Calculated properties

O9 Rb8 Rh2 in No. 2
functional: DFT (r2SCAN)
net magnetic moment μ: 0.00 μB per atom

tetragonal KMnF<sub>3</sub> in No. 140
functional: DFT (r2SCAN)
net magnetic moment μ: 0.00 μB per atom

La2Co17 in R-3m
functional: DFT (PBE)
net magnetic moment μ: 1.34 μB per atom

YNiGa2 in Cmcm
functional: DFT (PBE)
net magnetic moment μ: 0.00 μB per atom

Cs2 Cu1 F6 Tl1 in No. 225
functional: r2SCAN+rVV10
net magnetic moment μ: 0.00 μB per atom

Cs2 Nb1 Sn5 in No. 63
functional: DFT (r2SCAN)
net magnetic moment μ: 0.00 μB per atom

Fe1 O7 Ra3 Ru1 in No. 107
functional: DFT (r2SCAN)
remark: the magnetic order is undecided
net magnetic moment μ: 0.00 μB per atom

C1 Ca1 O3 in No. 155
functional: hybrid DFT (HSE06)
net magnetic moment μ: 0.00 μB per atom

MgNiO2 in I41/amd
functional: r2SCAN+U
net magnetic moment μ: 0.00 μB per atom

Ba4 Cu3 O12 Re1 in No. 166
functional: DFT (PBEsol)
net magnetic moment μ: 0.00 μB per atom

SrGaBO4 in I-4
functional: DFT (r2SCAN)
net magnetic moment μ: 0.00 μB per atom

B2 Be3 Pd1 in No. 44
functional: DFT (r2SCAN)
net magnetic moment μ: 0.00 μB per atom

B2 Fe3 in No. 65
functional: DFT (r2SCAN)
net magnetic moment μ: 1.44 μB per atom

TaBeB in Pnma
functional: DFT (PBE)
net magnetic moment μ: 0.00 μB per atom

Ga1 Ir1 La1 in No. 62
functional: DFT (r2SCAN)
net magnetic moment μ: 0.00 μB per atom

F4 Lu1 Rb1 in No. 174
functional: DFT (r2SCAN)
net magnetic moment μ: 0.00 μB per atom